Calculated properties

The (211) surface of Ra2Sn (space group Fm-3m) was studied in r2SCAN, where its surface energy equals 0.50 J/m2.
Within r²SCAN+U, Na2NiHfO4 (space group P2/c) is found to have a shear modulus of 71 GPa and a Young's modulus of 177 GPa.
Na5Ca2N (space group R-3m) was studied in PBEsol, where its phonon-limited resistivity at 300 K along the best direction equals 4.02 μΩ cm, its ratio of the highest to the lowest resistivity by direction equals 22.06, its phonon-limited resistivity at 77 K by Ziman's formula equals 1.06 μΩ cm, its rise of the phonon-limited resistivity with temperature at 300 K equals 0.358 % per K, its Drude lifetime of the electrons at 300 K equals 41.0 fs and its plasma energy in PBEsol equals 4.50 eV.
Ba2CaMoO6 (space group I4/m) was studied in r²SCAN+U, where its formation energy equals -2.92 eV/atom.
HgZn2Te2I2 (space group P-4m2) was studied in r²SCAN+rVV10, where its calculated band gap equals 1.38 eV.
Os7RhSi8 (space group R3) was studied in r2SCAN, where its volume equals 13.4 Å³/atom.
Within r2SCAN, Hf5Ge3N (space group P63/mcm) is found to have a density of 12.44 g/cm³, an energy above competing phases of -44 meV/atom, a cohesive energy of 6.42 eV/atom and a states at Fermi level of 0.32 per eV per atom.
Within r2SCAN, Ag2ZnGeS4 (space group P-42m) is found to have a density of 4.67 g/cm³, an energy above competing phases of 36 meV/atom and a cohesive energy of 3.31 eV/atom. Measurements on Ag2ZnGeS4 (tetragonal) find a density of 4.6799 g/cm³ (calculated from X-ray cell).
Within r2SCAN, Be4BC (space group P4/mmm) (spin-orbit: if heavy) is found to have a phonon-limited resistivity at 300 K along the best direction in r2SCAN, with any correction for spin-orbit coupling of 7.53 μΩ cm, a ratio of the highest to the lowest resistivity by direction in r2SCAN, with any correction for spin-orbit coupling of 1.52, a phonon-limited resistivity at 77 K by Ziman's formula in r2SCAN, with any correction for spin-orbit coupling of 0.23 μΩ cm, a rise of the phonon-limited resistivity with temperature at 300 K in r2SCAN, with any correction for spin-orbit coupling of 0.575 % per K, a Drude lifetime of the electrons at 300 K in r2SCAN, with any correction for spin-orbit coupling of 15.0 fs and a plasma energy in r2SCAN, with any correction for spin-orbit coupling of 6.19 eV.
Within r²SCAN+rVV10, Cs2HgCd4SnSe8 (space group C2/c) is found to have a formation energy of -0.82 eV/atom.
HgAsO2 (space group P21/c) was studied in r²SCAN+rVV10, where its density equals 6.89 g/cm³, its energy above competing phases equals 60 meV/atom and its cohesive energy equals 3.31 eV/atom.
monoclinic CuNb2O6 (space group P21/c) was studied in derived from displacements and Berry phases for the dielectric response (r²SCAN+U), where its lowest polar vibration equals 73 cm⁻¹.
RbBeP (space group Pnma) was studied in r²SCAN+rVV10, where its magnetic moment equals 0.00 μB/atom.
Within r2SCAN, BeAlSiO3N (space group Pca21) is found to have a formation energy of -2.56 eV/atom.
Within r2SCAN, the (110) surface plane of HgZn3O4 (space group Pmn21) is found to have a surface energy of 0.87 J/m2.
Within r²SCAN+rVV10, the (010) surface plane of TlV3O9 (space group Cc) is found to have a surface energy of 0.80 J/m2.
ZrSnO4 (space group Pmn21) (temperature: 300, grain: 20) was studied in Boltzmann equation in PET-MAD, on a structure that the potential relaxed and DFT didn't, where its mean lattice thermal conductivity at 300 K by the Boltzmann equation in a learned potential equals 20.66 W/(m K), its lattice thermal conductivity in its best direction at 300 K by the Boltzmann equation in a learned potential equals 28.53 W/(m K), its lattice thermal conductivity in its worst direction at 300 K by the Boltzmann equation in a learned potential equals 16.01 W/(m K), its ratio of the best direction's lattice thermal conductivity to the worst's at 300 K by the Boltzmann equation in a learned potential equals 1.78, its mean lattice thermal conductivity with one isotope of each element at 300 K by the Boltzmann equation in a learned potential equals 21.20 W/(m K) and its mean width of the phonons, as a share of their frequency, at 300 K by the Boltzmann equation in a learned potential equals 1.33 %.
Within r2SCAN, NbNi2Zn (space group Fm-3m) is found to have a shear modulus of 51 GPa and a Young's modulus of 141 GPa.
BeSO4 (space group I-4) (temperature: 300) was studied in Boltzmann equation in PET-MAD, on a structure that the potential relaxed and DFT didn't, where its mean lattice thermal conductivity at 300 K by the Boltzmann equation in a learned potential equals 14.77 W/(m K), its lattice thermal conductivity in its best direction at 300 K by the Boltzmann equation in a learned potential equals 15.52 W/(m K), its lattice thermal conductivity in its worst direction at 300 K by the Boltzmann equation in a learned potential equals 13.28 W/(m K), its ratio of the best direction's lattice thermal conductivity to the worst's at 300 K by the Boltzmann equation in a learned potential equals 1.17, its mean lattice thermal conductivity with one isotope of each element at 300 K by the Boltzmann equation in a learned potential equals 14.81 W/(m K) and its mean width of the phonons, as a share of their frequency, at 300 K by the Boltzmann equation in a learned potential equals 1.28 %.
Within PBEsol, TlSbO2 (space group Pbcm) is found to have a magnetic moment of 0.00 μB/atom.
Ca4Ta2O9 (space group P-3c1) was studied in r2SCAN, where its volume equals 13.4 Å³/atom.
Tc6IrSi (space group P-6m2) was studied in r2SCAN, where its volume equals 13.9 Å³/atom.
GaVO4 (space group C2/m) was studied in a learned potential, harmonic, on a structure that the potential relaxed and DFT didn't, where its lowest optical phonon at Γ (negative if imaginary) by a learned potential equals 106 cm⁻¹, its highest phonon at Γ without the LO shift by a learned potential equals 972 cm⁻¹, its lowest phonon among the waves that double the cell (negative if imaginary) by a learned potential equals 68 cm⁻¹, its most imaginary phonon (negative, or 0 if there is none) by a learned potential equals 0 cm⁻¹, its top of the phonon spectrum by a learned potential equals 1061 cm⁻¹ and its mean phonon frequency by a learned potential equals 411 cm⁻¹.
MgTe2 (space group Pnnm) (temperature: 300) was studied in HSE06, where its lattice thermal conductivity along c at 300 K by the Boltzmann equation in HSE06 equals 5.02 W/(m K).
Within r²SCAN, for the best-conducting or the mean polarisation, Cu5Be5Zn2 (space group P4mm) is found to have an energy of the lowest plasmon for the best-conducting or the mean polarisation of 16.63 eV.
Within Meep, on r²SCAN with the gap of HSE06, SiAsSe3 (space group R-3) is found to have a wire-grid extinction ratio at 365 nm of 38.3 dB and a wire-grid transmittance at 365 nm of 60 %.
Within r2SCAN, Sc3CO2 (space group Immm) is found to have a density of 4.29 g/cm³, an energy above competing phases of -47 meV/atom, a cohesive energy of 6.78 eV/atom and a states at Fermi level of 0.22 per eV per atom.
The (100) surface plane of Be4AlPSe4 (space group Cmc21) was studied in r2SCAN, where its surface energy equals 0.42 J/m2.
Within r²SCAN, quasi-harmonic to first order, Nd2Cd3Zn3Ge3 (space group P-62m) is found to have a mean linear thermal expansion at 300 K by r2SCAN of 16.6 10⁻⁶/K, a mean linear thermal expansion from 300 to 1000 K by r2SCAN of 17.0 10⁻⁶/K, a mean Grüneisen parameter at 300 K by r2SCAN of 1.97 and a thermal pressure coefficient at 300 K by r2SCAN of 3.85 MPa/K.
The (10-14) surface of calcite LuBO3 (space group R-3c) was studied in r2SCAN, where its ionization potential equals 6.53 eV.
Within r2SCAN, CsPuO4 (space group P21/c) is found to have a largest atomic moment of 0.97 μB, a magnetisation of 0.00 T and a lead of parallel spins over the best other order of -9 meV per magnetic atom.
Within r²SCAN+rVV10, LiMgPtCd (space group F-43m) is found to have a magnetic moment of 0.00 μB/atom.